When tricarbonyl(trimethylenemethane)ruthenium adsorbed on a full inhibitor layer of pyridine (bound by pyridine → C5H4N* + ½ H2; 4.6 per nm²) on bare Mo(110) surface (1.54 nm² cell) is calculated with r2SCAN+rVV10, the shortest distance from the molecule's C to an inhibitor's H is 2.58 Å, the height of the precursor's Ru relative to the undisturbed layer's topmost non-H atom is 3.1 Å and the Bader net charge of the adsorbate is -0.01 e.
When tricarbonyl(cycloheptatriene)molybdenum adsorbed on a full inhibitor layer of acetylacetone (enol) (bound by Hacac → C5H7O2* + ½ H2; 2.7 per nm²) on bare W(110) (1.48 nm² cell) is calculated with r2SCAN+rVV10, the shortest distance from the molecule's C to an inhibitor's H is 2.59 Å, the height of the precursor's Mo relative to the undisturbed layer's topmost non-H atom is 3.6 Å and the Bader net charge of the adsorbate is -0.01 e.
We ran r2SCAN+rVV10 on tetrakis(dimethylamido)hafnium adsorbed on a full inhibitor layer of butanethiol (bound by BuSH → C4H9S* + ½ H2; 5.7 per nm²), less one molecule per cell, on bare Ru(0001) surface (1.57 nm² cell) and found that its shortest distance from the molecule's C to an inhibitor's H is 2.53 Å, its height of the precursor's Hf relative to the undisturbed layer's topmost non-H atom is 2.7 Å and its Bader net charge of the adsorbate is 0.02 e.
When bis(ethylbenzene)molybdenum adsorbed on a full inhibitor layer of pyridine (bound by pyridine → C5H4N* + ½ H2; 4.5 per nm²) on clean TiN(100) (1.78 nm² cell) is calculated with r2SCAN+rVV10 (remark: its electronic state is in doubt), the shortest distance from the molecule's C to an inhibitor's H is 2.64 Å, the height of the precursor's Mo relative to the undisturbed layer's topmost non-H atom is 3.7 Å and the Bader net charge of the adsorbate is 0.01 e.